First-principles data

Within PET-MAD-S 1.6+D3(BJ) (machine-learned potential), I substituting for Te (site 2 of 3) in Cd3SeTe2 (space group P-4m2) (1 in 8) is found to have a substitution energy E_sub of 0.26 eV.

Ir_Nb in Ba₂LaNbO₆ (space group C2/m) (substitution level 1/4) was studied in rev-vdW-DF2 (remark: doubtful: it includes the strain energy of another functional's geometry), where its substitution energy E_sub equals 7.11 eV.

Within HSE06, Ni_Co (site 1 of 3) in RuCo₅Al₆ (space group C2/m) (substitution level 1/15) is found to have a substitution energy E_sub of -0.40 eV.

As_Sn in V₃Sn (space group P4/mmm) (substitution level 1/8) was studied in PBEsol, where its substitution energy E_sub equals -0.99 eV.

Within BEEF-vdW, Mo_Ti in NiTi (space group Pnma) (substitution level 1/16) (remark: doubtful: it includes the strain energy of another functional's geometry) is found to have a substitution energy E_sub of 1.03 eV.

Bi_Te (site 1 of 2) in ordered HgS₀.₄Te₀.₆ (space group F222) (substitution level 1/9) was studied in PET-OMAD-S+D3(BJ) (machine-learned potential), where its substitution energy E_sub equals 0.98 eV.

Within rMS-RPBEl, Ge substituting for Te in PtTe (space group R-3m) (1 in 14) (remark: doubtful: it includes the strain energy of another functional's geometry) is found to have a substitution energy E_sub of 0.40 eV.

A vanadium atom occupying a Ti lattice site (3-fold site) in Ti₄W₄C₅ (space group R3m) (substitution level 1/8) was studied in PET-MAD-S 1.6 (machine-learned potential), where its substitution energy E_sub equals 0.85 eV.

Within r2SCAN, La_Ti in Ti₃Sn (space group Pm-3m) (substitution level 1/24) is found to have a substitution energy E_sub of 1.21 eV.

Se_P (site 4 of 6) in GaAl₂P₃ (space group Pm) (substitution level 1/12) was studied in HSE06 (remark: doubtful: it includes the strain energy of another functional's geometry), where its substitution energy E_sub equals 0.82 eV.

Within PET-MAD-S 1.6 (machine-learned potential), Si substituting for Ga (next to 8 Ga and 4 Nb) in TiNbGa6 (space group P4/mmm) (1 in 24) is found to have a substitution energy E_sub of 0.01 eV.

Be_Si (site 3 of 3) in barium disilicide (space group Pnma) (substitution level 1/16) was studied in PBEsol, where its substitution energy E_sub equals 1.94 eV.

Se substituting for P (site 3 of 6) in In3Ga4P6As (space group Imm2) (1 in 12) was studied in r2SCAN, where its substitution energy E_sub equals 0.71 eV.

Within LDA, As_Sb in Ga₂SbS₄ (space group I4/m) (substitution level 1/4) (remark: doubtful: it includes the strain energy of another functional's geometry) is found to have a substitution energy E_sub of 0.49 eV.

Within HSE06, Y_Sc in LaScAl₂ (space group Fm-3m) (substitution level 1/8) is found to have a substitution energy E_sub of -0.08 eV.

Br_Se (site 2 of 2) in InGa₅Se₂S₄ (space group Cm) (substitution level 1/6) was studied in r2SCAN+D4 (remark: doubtful: it includes the strain energy of another functional's geometry), where its substitution energy E_sub equals 1.53 eV.

Pd substituting for Nb in delta′-NbN (space group P63/mmc) (1 in 18) was studied in r2SCAN+D3(BJ)-ATM, where its substitution energy E_sub equals 4.14 eV.

Within MS0, Te_As in chalcopyrite cadmium germanium arsenide (space group I-42d) (substitution level 1/16) (remark: doubtful: it includes the strain energy of another functional's geometry) is found to have a substitution energy E_sub of 0.61 eV.

Zn_Ag in La₆AgGa (space group C2/m) (substitution level 1/4) was studied in PBEsol, where its substitution energy E_sub equals -0.10 eV.

Zn_In (site 2 of 4) in In₇P₅As₂ (space group I-4m2) (substitution level 1/14) was studied in rev-vdW-DF2, where its substitution energy E_sub equals 0.53 eV.

Within MACE-MPA-0 (machine-learned potential), Cr substituting for Ni in Ni2In3 (space group P-3m1) (1 in 12) is found to have a substitution energy E_sub of 1.37 eV.

Within HSE06, S substituting for O in 2H-CuAlO2 (space group P63/mmc) (1 in 16) (remark: doubtful: it includes the strain energy of another functional's geometry) is found to have a substitution energy E_sub of 4.69 eV.

P_S (next to 2 Cd and 2 Hg) in Cd₂HgZnS₄ (space group P-4m2) (substitution level 1/16) was studied in PBEsol, where its substitution energy E_sub equals 1.69 eV.

Within HSE06, Mn_Mo in Chevrel-phase Mo₃Te₄ (substitution level 1/12) (remark: doubtful: it includes the strain energy of another functional's geometry) is found to have a substitution energy E_sub of 1.92 eV.

Within r2SCAN+SOC, Zr_V in vanadium disilicide (space group P3₂12) (substitution level 1/9) (remark: doubtful: it includes the strain energy of another functional's geometry) is found to have a substitution energy E_sub of 0.69 eV.

Ca_Na (next to 4 F and 2 H) in Na₄HF₃ (space group Pm-3m) (substitution level 1/16) was studied in HSE06 (remark: doubtful: it includes the strain energy of another functional's geometry), where its substitution energy E_sub equals 1.68 eV.

Within r2SCAN, Ni_Zn in Ti₂RuZn (space group P4/mmm) (substitution level 1/8) is found to have a substitution energy E_sub of 0.04 eV.

I substituting for S (site 4 of 6) in a sheet of Sb3AsS6 (1 in 18) was studied in LDA (remark: doubtful: it includes the strain energy of another functional's geometry), where its substitution energy E_sub equals 0.39 eV.

Within vdW-DF-cx, Bi_Si in ZnTiSiO₅ (space group Cc) (substitution level 1/4) (remark: doubtful: it includes the strain energy of another functional's geometry) is found to have a substitution energy E_sub of 7.13 eV.

Within LDA, Pb substituting for Sn in CuSbSnS4 (space group Imma) (1 in 4) is found to have a substitution energy E_sub of 0.62 eV.

Cu_Ni in TiRuNiAl (space group F-43m) (substitution level 1/8) was studied in r2SCAN+rVV10, where its substitution energy E_sub equals 0.79 eV.

Within mBEEF, Pb_Si in B2 ruthenium monosilicide (substitution level 1/16) (remark: doubtful: it includes the strain energy of another functional's geometry) is found to have a substitution energy E_sub of 4.33 eV.